When an In atom (with a share of the trapped electrons; neighbours O at 2.09, 2.11 and 2.15 Å; nearest metal In at 2.85 Å; 3.78 Å from the defect) at interstitial H (charge -1; as a hydroxyl; nearest metals Ga at 2.4 Å, In at 2.7 Å, In at 2.7 Å, In at 2.9 Å and In at 3.1 Å) in amorphous oxide with a metal composition of In:Ga:Zn = 4:1:1 is calculated with HSE06 ΔSCF on r²SCAN geometries (remark: not checked against measurements; a learned potential made the glass; metals trap two of the electrons, and in HSE06 such forms are almost never as stable as charge +1; includes a lasting rearrangement of the glass; without the cell's charged background, about 0.2 eV higher per unit of positive charge), the In 3d XPS binding energy shift vs. the mean over In atoms in the defect-free film is 0.53 eV.
When an In atom (neighbours O at 2.10, 2.13, 2.13, 2.18, 2.27 and 2.31 Å; nearest metal Zn at 3.13 Å) in amorphous oxide with a metal composition of In:Ga:Zn = 5:1:3 (quenched sample no. 5, free of defects) is calculated with r²SCAN ΔSCF (remark: not checked against measurements; a learned potential made the glass), the In 3d XPS binding energy shift vs. the mean over In atoms in the defect-free film is -0.39 eV.
When an In atom (with a share of the trapped electrons; neighbours O at 2.07, 2.27, 2.30 and 2.46 Å; nearest metal Zn at 2.55 Å; 1.92 Å from the defect) at an O vacancy holding one H (charge -1; as H on metal; the missing O was bonded to 2 In and 2 Zn; nearest metals Zn at 1.7 Å, In at 1.9 Å, Zn at 2.2 Å, In at 2.4 Å and Zn at 3.3 Å) in amorphous oxide with a metal composition of In:Ga:Zn = 3:1:1 is calculated with LAK ΔSCF on r²SCAN geometries (remark: not checked against measurements; a learned potential made the glass; it may ionize in a larger cell; metals trap two of the electrons, and in HSE06 such forms are almost never as stable as charge +1; without the cell's charged background, about 0.2 eV higher per unit of positive charge), the In 3d XPS binding energy shift vs. the mean over In atoms in the defect-free film is -0.63 eV.
When a metal with a share of the trapped electrons at an O vacancy (charge 0) in In₂O₃ in the amorphous phase is calculated with LAK ΔSCF on r²SCAN geometries (remark: not checked against measurements; a learned potential made the glass; most sites may ionize in a larger cell; some sites aren't minima in HSE06; some sites include a lasting rearrangement of the glass), the mean In 3d core-level binding-energy shift over 37 In sites (relative to the In mean in the defect-free film) is -0.31 eV, the minimum In 3d core-level binding-energy shift over 37 In sites (relative to the In mean in the defect-free film) is -0.94 eV, the Eb(In 3d, highest of 37 In sites) − Eb(In 3d, defect-free film mean) is 0.21 eV, the site-to-site variation (1σ) in the In 3d core-level shift across the 37 sites where the atom in question is In is 0.22 eV, the ΔEB(In 3d) relative to the In average in the defect-free film (mean of the 5 sites coordinated to 3 O) is -0.45 eV and the ΔEB(In 3d) relative to the In average in the defect-free film (mean of the 21 sites coordinated to 4 O) is -0.28 eV.